DFT results

harmonic free energies on optB88-vdW//rev-vdW-DF2 gives F adlayer on the mixed Si/Ti-terminated Ti5Si3(0001) surface (slab cell with a surface area of 1.44 nm²) (remark: not checked against measurements; rough, and ignores reactions; a lower bound, as no denser layer was counted) an equilibrium adlayer density at 200 °C in 10 Pa F2 of 18.1 per nm², an equilibrium adlayer density at 300 °C in 10 Pa F2 of 18.1 per nm² and an equilibrium adlayer density at 400 °C in 10 Pa F2 of 18.1 per nm². r²SCAN+rVV10 predicts that wurtzite AlN alloyed with Ga and Y at 12.5% and 12.5% of the cation sites, respectively (zero stress, one Al36Ga6Y6N48 special quasirandom structure (SQS)) has a density ρ of 3.978 g/cm3, an effective polar phonon frequency normal to the c axis of 601 cm⁻¹ and an effective polar optical phonon frequency parallel to the c axis of 538 cm⁻¹. rev-vdW-DF2 with HSE06 band edges gives interstitial Ni in 3C-SiC [F-43m] (with the pure elements as reservoirs) (remark: a lower state may be missing; not checked against measurements) a formation energy ΔE_f with the Fermi level at the center of the bandgap of 3.64 eV and a most stable charge state with the Fermi level at midgap of 0.00 e. rev-vdW-DF2 gives the Al_Ni defect 0.5 Å beneath the Ni/Si-terminated (111) surface of NiSi (c > a > b cell setting) an Al height above the topmost atoms of the clean surface of -0.39 angstrom, an Al displacement from the ideal lattice site of 0.27 angstrom, a minimum Al–Ni interatomic distance of 2.47 angstrom, a minimum Al–Si interatomic distance of 2.55 angstrom, a partial charge on Al from Bader analysis of 1.44 e and a largest host-lattice atomic displacement u_max of 1.19 angstrom.